DFT results

| crystal | case | method | remark | CQ(⁶⁹Ga) [MHz] | Voronoi atomic spin population ρ [electrons] |
|---|---|---|---|---|---|
| monoclinic gallium oxide | Li_{Ga}–Ti_{Ga} center, charge +2, spin 3/2, on the Ga site with 4 O at a mean 1.84 Å and the Ga site with 6 O at a mean 2.00 Å, about Cs symmetry, nucleus: Ga with 6 O at 1.93 to 2.05 Å, 2.03 Å from the atom with the most spin, mean of 2 alike | PBEsol on HSE06 geometries | the ground state is unsure | 10.7 | -0.007 |